First-principles data

Task: estimate the r2SCAN result for Gd5Bi3 (P63/mcm).
Answer: largest atomic moment 7.55 μB, magnetisation 0.00 T, size of the spin polarisation at Fermi level 0.00 % and lead of parallel spins over the best other order -17 meV per magnetic atom

Task: estimate the r2SCAN result for a (111)-oriented GdKS₄ surface (P4/nbm).
Answer: surface energy 0.48 J/m2

Q: What does r2SCAN give for ZrHf₃N₃ (I-43m)?
A: The formation energy is -1.65 eV/atom.

Task: estimate the r2SCAN result for NiPrSb (P6₃/mmc).
Answer: width of the hyperbolic range of photon energy 0.08 eV, chroma C* 8, lightness L* 66.6, redness a* 5, yellowness b* 5 and least plasma energy over polarisations 1.84 eV

Task: estimate the PBEsol result for Nb₅Ge₄ (Pnma).
Answer: shear modulus 77 GPa and Young's modulus 203 GPa

Task: estimate the r2SCAN+rVV10 result for Ag₂SrSiSe₄ (I222).
Answer: net magnetic moment 0.00 μB/atom

Q: What does r2SCAN give for Zn₃Sr₂As₂O₂ (I4/mmm)?
A: The formation energy is -1.49 eV/atom.

Q: What does r2SCAN give for CdCu₂SiTeSe₃ (Cm)?
A: The bulk modulus is 63 GPa.

Task: estimate the r2SCAN result for the (111) surface of Sr2Au3Bi (Fmmm).
Answer: surface energy 0.48 J/m2

Task: estimate the r2SCAN result for AuRhTa₆ (Pm-3).
Answer: density 16.62 g/cm³, energy above competing phases 27 meV/atom, cohesive energy 7.29 eV/atom and states at Fermi level 0.79 per eV per atom

Task: estimate the r2SCAN result for scheelite-type scandium vanadate (I4₁/a).
Answer: lattice thermal conductivity along a at 300 K by the Boltzmann equation in r2SCAN 6.11 W/(m K), lattice thermal conductivity along b at 300 K by the Boltzmann equation in r2SCAN 6.11 W/(m K), lattice thermal conductivity along c at 300 K by the Boltzmann equation in r2SCAN 4.17 W/(m K), free path beyond which half of the heat is carried at 300 K by the Boltzmann equation in r2SCAN 7.6 nm, mean lattice thermal conductivity with one isotope of each element at 300 K by the Boltzmann equation in r2SCAN 5.47 W/(m K) and share of the heat-carrying phonons' scattering that is by four-phonon collisions at 300 K by the Boltzmann equation in r2SCAN 4.0 %

Task: estimate the Boltzmann equation in r2SCAN, with In's mass set to 27 result for Al₂InF₉ (P-3c1) (temperature: 300, grain: 20, mass of: In, mass: 27.0).
Answer: mean lattice thermal conductivity in grains of 20 nm at 300 K by the Boltzmann equation in r2SCAN, with one element's mass changed 3.88 W/(m K)

Q: What does r2SCAN give for a (130) slab of Mg₂SiO₄ (magnesium orthosilicate) (Cmc2₁)?
A: The surface energy is 0.88 J/m2.

Q: What does HSE06 with spin-orbit coupling give for In₆S₇ (hexaindium heptasulfide) (P2₁/m)?
A: The excess of the least direct gap over the band gap by HSE06 with spin-orbit coupling is 0.00 eV and the narrowing of HSE06's band gap by spin-orbit coupling is 0.00 eV.

Q: What does r2SCAN give for ordered Sn₀.₂₅Si₀.₇₅ (P-4m2)?
A: The volume is 23.4 Å³/atom.

Q: What does r2SCAN, with independent particles give for Hf2ZnN (P63/mmc)?
A: The film's extinction coefficient k at 248 nm is 1.43 and the film's refractive index n at 248 nm is 1.65.